Computed values

At the r²SCAN+rVV10 with HSE06 band edges level, P42/ncm AuBr(001) on C2/m Ga2O3(100) shows a valence band offset Ev(AuBr) − Ev(Ga2O3) of 2.06 eV and a conduction band offset Ec(AuBr) − Ec(Ga2O3) of 0.395 eV.
At the r²SCAN+rVV10 level, fcc Al(100) on a rutile RuO2(110) substrate shows an interfacial work of separation of 3.33 J/m2, a minimum atom–atom distance between film and substrate of 1.76 Å and a contact potential Vc of -1.14 eV.